First-principles data

HSE06 hybrid DFT run on silver tetraiodozincate (space group #31), substitutional Cd on the Zn site, on 1 of 4 sublattice sites finished: theoretical largest spacing between adjacent energy levels near the Fermi level = 3.168 eV, theoretical highest occupied to lowest unoccupied eigenvalue gap = 3.168 eV
r2SCAN meta-GGA run on chromium tetraboride (space group #58) finished: formation enthalpy = -0.27 eV/atom
HSE06 hybrid DFT run on Ba2CuO2F2 (space group #139) finished: theoretical E_gap = 0.00 eV
r2SCAN meta-GGA run on Ba2SrGe6 (space group #71) finished: density of states within about 0.2 eV of the Fermi energy = 0.284 states/eV per atom
r2SCAN meta-GGA run on Mg2Rh3In (space group #123) finished: lattice constant a = 3.140 Å, unit-cell edge length c = 9.328 Å, mass density = 8.525 g/cm3, mean nearest-neighbour (NN) spacing = 2.702 Å, minimum nearest-neighbour distance = 2.683 Å
HSE06 hybrid DFT run on Sc2GaAlN4 (space group #10), substitutional In on the Al site, on 1 of 4 sublattice sites finished: ΔE_sub = 3.54 eV
PET-MAD-S 1.6 (machine-learned potential) run on ZrTa5Ru6 (space group #10) finished: formation enthalpy = -0.42 eV/atom
HSE06 hybrid DFT run on Sr2PoS (space group #123) finished: V/N = 34.2 A^3/atom
r2SCAN meta-GGA run on TaRuCo2 (space group #139), neutral Ta vacancy, 32 atoms/cell finished: density of states within about 0.4 eV of the Fermi energy = 1.119 states/eV per atom
DFT (PBEsol) run on Y2FeC4 (space group #72), neutral C vacancy (7-fold site), 28 atoms/cell finished: average outward movement of the atoms coordinating the defect site = -1.293 Å, maximum host-atom displacement = 1.295 Å
SevenNet-0 (machine-learned potential) run on Ba2Cu2S3O (space group #69) finished: V/N = 22.5 A^3/atom
r2SCAN meta-GGA run on La2NiSn4 (space group #38) finished: formation enthalpy = -0.72 eV/atom